First-principles data

Ta₃Mo₂ in P4/mmm, #123, neutral Mo-site vacancy (V_Mo) (site 2 of 2), 40-atom cell / PBEsol / near-Fermi-level density of states (DOS, window half-width ≈ 0.4 eV): 0.885 states/eV per atom
BaGdO2 in R-3m, (11-20) surface, 5.3 Å film / PBEsol / near-Fermi-level density of states (DOS, window half-width ≈ 0.2 eV): 0.594 states/eV per atom / spin polarisation of the electronic states near the Fermi level: -18.73 % / highest spin magnetic moment among all atomic sites: 6.851 Bohr magnetons
silver tetrathioarsenate (Ag₃AsS₄) in Pmn2₁, #31, (100) slab, 15.5 Å film / MS0 / EA: 4.41 eV
MnAu5Al in P4/mmm, neutral Mn vacancy, 28-atom cell, from the pure elements / r2SCAN+rVV10 / formation energy E_f: 1.21 eV
Pt₃Al in Pm3̄m, #221, (311) slab, 7.0 Å film / MS1 (remark: doubtful: it includes the strain energy of another functional's geometry) / surface energy σ: 2.35 J m-2
strontium tellurate (SrTeO₄) in Pbcn, #60, (001) slab, 7.6 Å film / HSE06 / EA: 3.64 eV
BaAgAuS₂ in C2/m, #12, neutral Au-site vacancy (V_Au), 30-atom cell / r2SCAN / average outward displacement of the defect's nearest neighbors: 0.074 angstrom / largest host-atom relaxation distance: 0.238 angstrom
SnPt2STe2Se3 in Cm / optB88-vdW (remark: doubtful: it includes the strain energy of another functional's geometry) / energy relative to the composition-weighted average of SnPt₂SSe₅ and SnPt₂STe₅ in their Cm forms: 1.315 meV atom⁻¹
BaPd2GaSb in P4/nmm, (100) surface, 9.3 Å film / PBEsol / average nearest-neighbor distance ⟨dNN⟩: 2.680 angstrom / height difference between the highest and lowest nuclei in the film: 7.654 angstrom / shortest interatomic contact: 2.472 angstrom
Ba₂Bi₂Se₅ in P3̄m1, #164, neutral Se-site vacancy (V_Se) (next to 3 Bi), 36-atom cell, from the pure elements / HSE06+D3(BJ) (remark: doubtful: it includes the strain energy of another functional's geometry) / formation energy E_f: 2.30 eV
Pb₃SnSSe₃ in Cm, #8 / HSE06 / theoretical bandgap: 0.64 eV
Hg3STe2 in I-4m2, (100) surface, 8.9 Å film / LAK / ionization potential: 5.13 eV
TaNiP in Pnma, #62, (100) slab, 12.1 Å film / HISS / WF: 5.17 eV
LaNiO₃ in R3̄c, #167, substitutional Ru on the Ni site (Ru_Ni), 12.5% Ru / r2SCAN (remark: doubtful) / near-Fermi-level density of states (DOS, window half-width ≈ 0.4 eV): 0.130 states/eV per atom
VRh₂Ga in I4/mmm, #139, substitutional Ag on the Rh site (Ag_Rh), 1 in 16 / r2SCAN (remark: doubtful) / M_tot per cell: 7.246 Bohr magnetons
BaHCl₂ in P2/m, #10 / evGW@r2SCAN / theoretical bandgap: 8.99 eV